Computed values

r2SCAN predicts that the (10-10) surface of OsB [P-6m2] has an E_surf of 3.16 J m⁻².